Computed values

compound & space group & functional & remark & E$_{mix}$ (ref. CdHg$_2$ZnTe$_4$ and CdHg$_2$ZnS$_4$, both Cm) [meV atom⁻¹] \\
\hline
ordered Cd$_{0.25}$Hg$_{0.5}$Zn$_{0.25}$Te$_{0.25}$S$_{0.75}$ & Cm & MS2 & doubtful: it includes the strain energy of another functional's geometry & 54.72 \\